RPBE//rev-vdW-DF2 predicts that dissociation of adsorbed SiH3I into SiH3* and I* on Si-terminated TaSi2(10-12) (remark: it probably has a faster way to split; the saddle is mainly another motion than the bond's breaking; the reactant is unbound in this method, so this means little) has an activation barrier relative to the adsorbed reactant of 0.21 eV.
rev-vdW-DF2 gives the reaction HCOOH* → COOH* + H* on Rh(111) precovered with 3.0 CH2CHCH2 per nm² (1.01 nm² cell) (remark: this method missed its lab check on clean surfaces' barriers) an activation barrier relative to the adsorbed reactant of 0.26 eV and a reverse activation energy relative to the separately adsorbed products of 1.06 eV.
optB88-vdW//rev-vdW-DF2 predicts that the reaction Ru(acac)(CO)2* → Ru(acac)(CO)* + CO* on Ru(0001) (acac: acetylacetonate) (remark: the same calculation in rev-vdW-DF2 missed its lab check) has an activation barrier relative to the adsorbed reactant of 0.27 eV.
RPBE//rev-vdW-DF2 gives the reaction H2* → 2 H* on Al-terminated γ-TiAl(110) (remark: a lower path, on which other bonds change too, may exist) an activation barrier relative to the adsorbed reactant of 1.04 eV and an ETS relative to the gas-phase reactant of 1.04 eV.
RPBE//rev-vdW-DF2 predicts that the dissociation step *CH3N(CH)CH2CN(CH)CH3 → *CH3N(CH)CCH2 + *CH3NCH on the (110) facet of CoAl terminated by both Al and Co has an activation barrier relative to the adsorbed reactant of 0.47 eV.
rev-vdW-DF2 predicts that *MoF2 → *MoF + *F on Mo(110) predosed with fluorine to 3.6 atoms nm⁻² (in-plane cell area 1.12 nm²) (remark: this method missed its lab check on clean surfaces' barriers) has an activation barrier relative to the adsorbed reactant of 0.99 eV, a reverse activation energy relative to the separately adsorbed products of 0.75 eV and a coverage-induced shift of the transition-state energy from its clean-surface value, both relative to the gas phase of 0.01 eV.
r²SCAN+rVV10//rev-vdW-DF2 gives Ti(C6H6)(NH3)(a) → Ti(C6H6)(NH2)(a) + H(a) on TiN(100)-N/Ti (remark: the same calculation in rev-vdW-DF2 missed its lab check) an activation barrier relative to the adsorbed reactant of 0.38 eV.
RPBE//rev-vdW-DF2 gives the reaction CH3NCH* → CH3N* + CH* on Si-terminated C54-TiSi2(111) (remark: the surface itself rearranges) an activation barrier relative to the adsorbed reactant of 0.96 eV.